DFT results

Q: What does DFT-r2SCAN give for an N dangling bond (backed by two Si) with Se in place of the N near the interface of SiO2 on Si3N4 (6.0 Å deep in a-Si₃N₄, measured from interface 2) (remark: one site in one model; shallow levels aren't counted)?
A: The stable charge state at the a-Si₃N₄ VBM is 1 e and the most stable charge state when E_F lies at the CBM of a-Si₃N₄ is 0.00 e.